Computed values

Crystal & Space group & Method & Result \\
\hline
orthorhombic Na$_{2}$InF$_{5}$ & #63 & DFT-r2SCAN & electron DOS mass m$_{de}$ 0.66 m₀; 300 K effective density of conduction-band states N$_{C}$ 1.3e+19 per cm³; energy separation between the two lowest conduction bands 0.84 eV; effective hole mass 3.9 m₀; DOS effective mass m*$_{DOS}$ (holes) 17 m₀; N$_{V}$ (300 K) 1.7e+21 per cm³ \\
monoclinic Tl$_{3}$ErBr$_{6}$ & #5 & r2SCAN+rVV10 & electron DOS mass m$_{de}$ 0.69 m₀; 300 K effective density of conduction-band states N$_{C}$ 1.4e+19 per cm³; energy separation between the two lowest conduction bands 0.89 eV; effective hole mass 1.2 m₀; DOS effective mass m*$_{DOS}$ (holes) 1.7 m₀; N$_{V}$ (300 K) 5.7e+19 per cm³ \\
monoclinic Hg(NO$_{3}$)(OH) & #14 & r2SCAN+rVV10 & electron DOS mass m$_{de}$ 0.67 m₀; 300 K effective density of conduction-band states N$_{C}$ 1.4e+19 per cm³; energy separation between the two lowest conduction bands 1.18 eV; effective hole mass 8.9 m₀; DOS effective mass m*$_{DOS}$ (holes) 15 m₀; N$_{V}$ (300 K) 1.4e+21 per cm³ \\
rhombohedral FeV$_{3}$(PO$_{4}$)$_{6}$ & #146 & r2SCAN+U & electron DOS mass m$_{de}$ 9.5 m₀; 300 K effective density of conduction-band states N$_{C}$ 7.3e+20 per cm³; CB1–CB2 separation within the CBM spin channel 0.00 eV; spin splitting between the conduction band edges 0.03 eV; effective hole mass 8.2 m₀; DOS effective mass m*$_{DOS}$ (holes) 7.7 m₀ \\
rhombohedral CsTlAg$_{2}$F$_{6}$ & #146 & DFT-r2SCAN & electron DOS mass m$_{de}$ 0.56 m₀; 300 K effective density of conduction-band states N$_{C}$ 1.1e+19 per cm³; energy separation between the two lowest conduction bands 3.60 eV; effective hole mass 7.1 m₀; DOS effective mass m*$_{DOS}$ (holes) 20 m₀; N$_{V}$ (300 K) 2.2e+21 per cm³ \\
trigonal KMgRuCl$_{6}$ & #149 & r2SCAN+rVV10 & electron DOS mass m$_{de}$ 12 m₀; 300 K effective density of conduction-band states N$_{C}$ 9.9e+20 per cm³; CB1–CB2 separation within the CBM spin channel 0.00 eV; effective hole mass 33 m₀; DOS effective mass m*$_{DOS}$ (holes) 16 m₀; N$_{V}$ (300 K) 1.6e+21 per cm³ \\
Cs2Zn(CO3)2 & R-3m & r2SCAN+rVV10 & electron DOS mass m$_{de}$ 0.93 m₀; 300 K effective density of conduction-band states N$_{C}$ 2.3e+19 per cm³; energy separation between the two lowest conduction bands 0.89 eV; effective hole mass 2.3 m₀; DOS effective mass m*$_{DOS}$ (holes) 4.1 m₀; N$_{V}$ (300 K) 2.1e+20 per cm³ \\
tetragonal KLi$_{2}$AsO$_{4}$ & #121 & DFT-r2SCAN & electron DOS mass m$_{de}$ 0.55 m₀; 300 K effective density of conduction-band states N$_{C}$ 1e+19 per cm³; energy separation between the two lowest conduction bands 3.37 eV; effective hole mass 5.0 m₀; DOS effective mass m*$_{DOS}$ (holes) 13 m₀; N$_{V}$ (300 K) 1.2e+21 per cm³ \\
orthorhombic Rb$_{2}$CuCoF$_{6}$ & #65 & r2SCAN+U & electron DOS mass m$_{de}$ 9.8 m₀; 300 K effective density of conduction-band states N$_{C}$ 7.7e+20 per cm³; CB1–CB2 separation within the CBM spin channel 2.50 eV; effective hole mass 7.3 m₀; DOS effective mass m*$_{DOS}$ (holes) 8.7 m₀; N$_{V}$ (300 K) 6.4e+20 per cm³ \\
triclinic C$_{8}$H$_{9}$NO$_{5}$S & #2 & r2SCAN+rVV10 & electron DOS mass m$_{de}$ 2.5 m₀; 300 K effective density of conduction-band states N$_{C}$ 1e+20 per cm³; energy separation between the two lowest conduction bands 0.44 eV; effective hole mass 4.2 m₀; DOS effective mass m*$_{DOS}$ (holes) 5.6 m₀; N$_{V}$ (300 K) 3.3e+20 per cm³ \\
triclinic C$_{16}$H$_{18}$Cu$_{3}$N$_{2}$O$_{18}$P$_{4}$ & #2 & r2SCAN+rVV10 & electron DOS mass m$_{de}$ 17 m₀; 300 K effective density of conduction-band states N$_{C}$ 1.8e+21 per cm³; CB1–CB2 separation within the CBM spin channel 0.00 eV; DOS effective mass m*$_{DOS}$ (holes) 19 m₀; N$_{V}$ (300 K) 2.1e+21 per cm³; energy separation to the next valence band of the same spin 0.00 eV \\
triclinic C$_{16}$H$_{17}$ClN$_{2}$O$_{3}$ & #2 & r2SCAN+rVV10 & electron DOS mass m$_{de}$ 4.3 m₀; 300 K effective density of conduction-band states N$_{C}$ 2.2e+20 per cm³; energy separation between the two lowest conduction bands 0.00 eV; effective hole mass 20 m₀; DOS effective mass m*$_{DOS}$ (holes) 11 m₀; N$_{V}$ (300 K) 9.4e+20 per cm³ \\
monoclinic Tl$_{3}$ScSb$_{2}$S$_{6}$ & #12 & r2SCAN+rVV10 & electron DOS mass m$_{de}$ 0.52 m₀; 300 K effective density of conduction-band states N$_{C}$ 9.4e+18 per cm³; energy separation between the two lowest conduction bands 1.02 eV; effective hole mass 0.48 m₀; DOS effective mass m*$_{DOS}$ (holes) 1.8 m₀; N$_{V}$ (300 K) 6.1e+19 per cm³ \\
trigonal GaSnTaO$_{6}$ & #163 & DFT-r2SCAN & electron DOS mass m$_{de}$ 1.3 m₀; 300 K effective density of conduction-band states N$_{C}$ 3.6e+19 per cm³; energy separation between the two lowest conduction bands 0.82 eV; effective hole mass 3.2 m₀; DOS effective mass m*$_{DOS}$ (holes) 7.4 m₀; N$_{V}$ (300 K) 5e+20 per cm³ \\
LiThNSe & R-3m & DFT-r2SCAN & electron DOS mass m$_{de}$ 0.62 m₀; 300 K effective density of conduction-band states N$_{C}$ 1.2e+19 per cm³; energy separation between the two lowest conduction bands 1.13 eV; effective hole mass 1.1 m₀; DOS effective mass m*$_{DOS}$ (holes) 3.2 m₀; N$_{V}$ (300 K) 1.4e+20 per cm³ \\
C4H5AgN4S2 & P-1 & r2SCAN+rVV10 & electron DOS mass m$_{de}$ 5.2 m₀; 300 K effective density of conduction-band states N$_{C}$ 3e+20 per cm³; energy separation between the two lowest conduction bands 0.32 eV; effective hole mass 5.5 m₀; DOS effective mass m*$_{DOS}$ (holes) 6.3 m₀; N$_{V}$ (300 K) 4e+20 per cm³ \\
rhombohedral Pb$_{2}$HgI$_{4}$ & #166 & r2SCAN+rVV10 & electron DOS mass m$_{de}$ 0.39 m₀; 300 K effective density of conduction-band states N$_{C}$ 6.2e+18 per cm³; energy separation between the two lowest conduction bands 0.06 eV; effective hole mass 1.1 m₀; DOS effective mass m*$_{DOS}$ (holes) 0.91 m₀; N$_{V}$ (300 K) 2.2e+19 per cm³ \\
pseudobrookite Fe$_{2}$TiO$_{5}$ & - & r2SCAN+U & electron DOS mass m$_{de}$ 14 m₀; 300 K effective density of conduction-band states N$_{C}$ 1.3e+21 per cm³; CB1–CB2 separation within the CBM spin channel 0.00 eV; effective hole mass 2.8 m₀; DOS effective mass m*$_{DOS}$ (holes) 4.3 m₀; N$_{V}$ (300 K) 2.2e+20 per cm³ \\
orthorhombic NaNbO$_{3}$ & #33 & DFT-r2SCAN & electron DOS mass m$_{de}$ 1.4 m₀; 300 K effective density of conduction-band states N$_{C}$ 4.3e+19 per cm³; energy separation between the two lowest conduction bands 0.00 eV; effective hole mass 4.0 m₀; DOS effective mass m*$_{DOS}$ (holes) 8.6 m₀; N$_{V}$ (300 K) 6.3e+20 per cm³ \\
AsSO5 & P-1 & DFT-r2SCAN & electron DOS mass m$_{de}$ 1.2 m₀; 300 K effective density of conduction-band states N$_{C}$ 3.3e+19 per cm³; energy separation between the two lowest conduction bands 1.75 eV; effective hole mass 1.6 m₀; DOS effective mass m*$_{DOS}$ (holes) 2.4 m₀; N$_{V}$ (300 K) 9.5e+19 per cm³ \\
orthorhombic Bi$_{6}$FeTi$_{4}$O$_{18}$ & #42 & r2SCAN+U & electron DOS mass m$_{de}$ 1.2 m₀; 300 K effective density of conduction-band states N$_{C}$ 3.4e+19 per cm³; CB1–CB2 separation within the CBM spin channel 0.02 eV; effective hole mass 19 m₀; DOS effective mass m*$_{DOS}$ (holes) 9.4 m₀; N$_{V}$ (300 K) 7.2e+20 per cm³ \\
CaEu(OH)2I2 & Cm & DFT-r2SCAN & electron DOS mass m$_{de}$ 0.20 m₀; 300 K effective density of conduction-band states N$_{C}$ 2.3e+18 per cm³; CB1–CB2 separation within the CBM spin channel 0.98 eV; spin splitting between the conduction band edges 0.15 eV; DOS effective mass m*$_{DOS}$ (holes) 17 m₀; N$_{V}$ (300 K) 1.7e+21 per cm³ \\
trigonal K$_{3}$NaZn$_{2}$F$_{8}$ & #164 & DFT-r2SCAN & electron DOS mass m$_{de}$ 0.63 m₀; 300 K effective density of conduction-band states N$_{C}$ 1.3e+19 per cm³; energy separation between the two lowest conduction bands 2.37 eV; effective hole mass 13 m₀; DOS effective mass m*$_{DOS}$ (holes) 23 m₀; N$_{V}$ (300 K) 2.7e+21 per cm³ \\
triclinic (HBr)$_{2}$(Se$_{2}$Br$_{2}$) & #1 & r2SCAN+rVV10 & electron DOS mass m$_{de}$ 2.9 m₀; 300 K effective density of conduction-band states N$_{C}$ 1.2e+20 per cm³; energy separation between the two lowest conduction bands 0.83 eV; effective hole mass 1.0 m₀; DOS effective mass m*$_{DOS}$ (holes) 2.9 m₀; N$_{V}$ (300 K) 1.2e+20 per cm³ \\